Computed values

compound, symmetry, theory, net magnetic moment [μB/atom]
Cu1 Fe5 N4, Cmc2₁, r2SCAN, 0.00